First-principles data

When Sc2MgGa (No. 225) is calculated with GGA-PBEsol, the DOS within ~0.4 eV of EF is 0.692 states/eV per atom.

When Zr5Sb3S (No. 193) is calculated with r²SCAN+SOC, the DOS within ~0.4 eV of EF is 0.525 states/eV per atom.

We ran DFT-LDA on a neutral Ar interstitial in Mg3Sc4Ru (P4/mmm) (32-atom cell) and found that its DOS within ~0.4 eV of EF is 0.863 states/eV per atom.

When a neutral vacancy on the tungsten sublattice in HfW2Fe9 (No. 166) (periodic cell with 36 atoms) is calculated with GGA-PBEsol, the DOS within ~0.4 eV of EF is 1.218 states/eV per atom, the DOS spin polarization near EF is -4.16 %, the net spin magnetisation per cell is 29.73 μB and the maximum spin magnetic moment on a single atom is 1.587 μB.

When copper replacing silver in Mo5Ag2 (No. 139) (1 out of 10) is calculated with r²SCAN, the DOS within ~0.4 eV of EF is 0.705 states/eV per atom.

We ran optPBE-vdW on cadmium replacing indium (site 3 of 6) in In3N2P (No. 156) (1 out of 18) and found that its DOS within ~0.4 eV of EF is 0.104 states/eV per atom.

We ran vdW-DF2 on a neutral copper-on-rhodium antisite defect (next to 4 Al and 4 Cu) in Rh5CuAl4 (No. 123) (periodic cell with 40 atoms) and found that its DOS within ~0.4 eV of EF is 0.291 states/eV per atom.

We ran HSE on RuFe2Al3 (P4/mmm) and found that its DOS within ~0.4 eV of EF is 0.302 states/eV per atom, its DOS spin polarization near EF is -25.07 % and its maximum spin magnetic moment on a single atom is 2.599 μB.

We ran r²SCAN+D3(BJ) on aluminum replacing tin (next to 3 S and 3 Te) in ordered SnS1.5Te0.5 (No. 156) (1 out of 8) and found that its DOS within ~0.4 eV of EF is 0.191 states/eV per atom.

We ran MS0 on a neutral vacancy on the magnesium sublattice in MgWPt2 (No. 123) (periodic cell with 32 atoms) and found that its DOS within ~0.4 eV of EF is 0.463 states/eV per atom.

When a neutral vacancy on the nickel sublattice in NiCu7 (No. 10) (periodic cell with 32 atoms) is calculated with N12, the DOS within ~0.4 eV of EF is 0.385 states/eV per atom.

When a neutral lanthanum-on-palladium antisite defect in LaScPd2 (No. 123) (periodic cell with 32 atoms) is calculated with optB88-vdW, the DOS within ~0.4 eV of EF is 0.903 states/eV per atom.

When silicon replacing germanium (8-fold site) in HfGe2 (No. 15) (1 out of 20) is calculated with r²SCAN+D3(BJ)-ATM, the DOS within ~0.4 eV of EF is 0.272 states/eV per atom.

When a neutral vacancy on the platinum sublattice in CaPtP (No. 164) (periodic cell with 54 atoms) is calculated with HSE (remark: doubtful), the DOS within ~0.4 eV of EF is 0.431 states/eV per atom.

We ran GGA-PBEsol on Sr2Rh3Pt (No. 166) and found that its DOS within ~0.4 eV of EF is 0.930 states/eV per atom.

We ran r²SCAN on a neutral C vacancy (next to 3 C) in GeSiC3 (Cm) (50-atom cell) and found that its DOS within ~0.4 eV of EF is 0.143 states/eV per atom.